Calculations on a surface Al atom (bonded to 5 O; 1.3 Å below the adsorbate-free surface's top heavy atom) beside intact adsorbed SnBr4 on hydroxylated (0001) surface of α-Al2O3 with a bridging OH density of 15.3 nm⁻² (adsorption density 0.73 nm⁻²) with PBEsol ΔSCF on r²SCAN+rVV10 geometries (remark: its lab check passed, but had no case like this; a bond of the surface opens) yield an Al 2p3/2 core-level shift with respect to the substrate line of 0.48 eV.
With RPBE ΔSCF on r²SCAN+rVV10 geometries, we obtain for a surface Al atom (bonded to 6 Ni and 4 Al, and to C of the adsorbate; 0.1 Å above the adsorbate-free surface's top heavy atom; one of 2 alike) beside intact adsorbed thiophene on clean (110)-oriented NiAl surface (adsorption density 1.08 nm⁻²) (remark: its lab check passed, but had no case like this) an Al 2p3/2 core-level shift with respect to the substrate line of 0.06 eV.
Calculations on a surface Al atom (bonded to 6 Ru and 4 Al, and to Zr of the adsorbate; level with the adsorbate-free surface's top heavy atom) beside intact adsorbed Zr(NMe2)4 on clean (110)-oriented RuAl surface (adsorption density 1.00 nm⁻²) with PBEsol ΔSCF on r²SCAN+rVV10 geometries (remark: its lab check passed, but had no case like this) yield an Al 2p3/2 core-level shift with respect to the substrate line of 0.23 eV.
With HSE06 ΔSCF on r²SCAN+rVV10 geometries, we obtain for a surface Al atom (bonded to 3 N, and to F of the adsorbate; 0.1 Å below the adsorbate-free surface's top heavy atom; one of 2 alike) beside reacted SiF4 (split into F3Si (on Al and N) and F (on Al)) on bare AlN(10-10) (coverage 1.08 per nm²) (remark: its lab check passed, but had no case like this; other products may be lower) an Al 2p3/2 core-level shift with respect to the substrate line of 0.92 eV.
Calculations on an Al atom (bonded to 3 C, and to O of the surface) of intact adsorbed AlMe3 on non-crystalline SiO2 carrying 4.1 Si-CH3 terminations per nm² of surface (adsorption density 0.69 nm⁻²) with HSE06 ΔSCF on r²SCAN+rVV10 geometries (remark: not checked against measurements; one small patch, and a learned potential made the glass; at best metastable, as a reacted form is lower) yield an Al 2p3/2 binding energy shift relative to Al bonded to 3 C in gas-phase trimethylaluminum of -2.07 eV.